Calculated properties

pristine AlN(101̄0), surface Al atom (bonded to 3 N, and to C of the adsorbate; level with the adsorbate-free surface's top heavy atom) beside intact adsorbed AlMe2Cl, coverage = 1.08/nm2
functional: r²SCAN+rVV10
remark: at best metastable, as a reacted form is lower
shortest bond length Al-N: 1.86 Å
longest bond length Al-N: 1.89 Å
bond length Al-C (to the adsorbate): 2.09 Å